Calculated properties

According to HSE, tetragonal Sr3Sc2O5Te [P4/mmm] has a computed Eg (direct) of 3.36 eV and a computed electronic band gap Eg with SOC included of 3.09 eV.

According to r2SCAN+U, tetragonal CuB2O4 [I-4] has a computed Eg (direct) of 2.25 eV. In experiments on CuB2O4 (I-42d), the optical gap is 3.8 eV (onset of charge-transfer absorption; weaker crystal-field absorption at 1.35-2.5 eV).

According to HSE, CaC2-III has a computed Eg (direct) of 4.14 eV.

According to HSE, monoclinic BaSe2 [C2/c] has a computed Eg (direct) of 1.72 eV.